DFT results

* monoclinic zirconia (No. 14), titanium at the zirconium position, charge +1, spin 1/2, about C1 symmetry, nucleus: Zr with 7 O at 2.04 to 2.26 Å, 2.26 Å from the atom with the most spin: r2SCAN on HSE06 geometries (remark: hardly checked against measurements for such a metal; a lower, rearranged state exists; the isotropic part is numerically unsure by about 3 MHz; the isotropic part lacks core polarization; in a test radical the isotropic part was over 25% off the all-electron value) ⁹¹Zr Fermi contact term A_iso 7.75 MHz
* HfZrO4 (HZO) (No. 7), oxygen–zirconium divacancy, polar orthorhombic phase, Hf and Zr in alternate (001) planes, charge -1, spin 1/2, on the O site with 1 Hf and 2 Zr at a mean 2.11 Å, about C1 symmetry, nucleus: Zr with 8 O at 2.04 to 2.73 Å, 2.73 Å from the atom with the most spin: DD-PBE0 on HSE06 geometries (remark: this charge is never the stable one; the isotropic part is numerically unsure by about 3 MHz; the isotropic part lacks core polarization) ⁹¹Zr Fermi contact term A_iso 4.50 MHz